{"compound": "Hf4N2AsS", "space_group": "P-6m2, #187", "system": "in the Hf4C2AsS lattice", "method": "DFT-PBEsol", "reflectance at 589 nm [%]": 53.64, "refractive index at 589 nm": 2.997, "extinction coefficient at 589 nm": 3.144, "refractive index at 193 nm": 2.162, "extinction coefficient at 193 nm": 1.612}
{"compound": "cubic Laves phase Mo2Hf", "method": "DFT-PBEsol", "density of states within about 0.2 eV of the Fermi level [states/eV per atom]": 0.519}
{"compound": "bismuth(III) bromide", "space_group": "R-3, #148", "method": "DFT (LDA)", "mean electron mass [electron masses]": 0.61}
{"compound": "PbTiSr2O6", "space_group": "R3, #146", "system": "in the Sr2ZrPbO6 lattice", "method": "HLE17", "remark": "doubtful", "hole mass (harmonic mean over directions) [m_e]": 2.813}
{"compound": "Ta3Ge", "space_group": "I-4, #82", "method": "DFT (r2SCAN)", "density of states within about 0.4 eV of the Fermi level [states/eV per atom]": 0.598}
{"compound": "GaScBr6", "space_group": "Fm-3m, #225", "method": "SevenNet-l3i5 (machine-learned potential)", "lowest optical phonon at the zone centre (negative if imaginary) [cm⁻¹]": -56.09}
{"compound": "LiO2", "space_group": "Pa-3", "method": "DFT (r2SCAN)", "density of states within about 0.4 eV of the Fermi level [states/eV per atom]": 1.222}
{"compound": "AlTaTi", "space_group": "P6_3/mmc, #194", "method": "WC", "bulk modulus [GPa]": 156}